First-principles data

interstitial H near the interface of Al2O3 on In-terminated InP(001), 9.1 Å into the InP from interface 1, the upper cation-terminated (001) face of InP against Al2O3, bonded to 1 P at charge +1, bonded to 1 In at charge -1; r2SCAN meta-GGA (remark: one site in one model; its depth differs with its charge; the same calculation in HSE06 missed its lab check); (+1/-1) charge transition level above the VBM of InP: 0.99 eV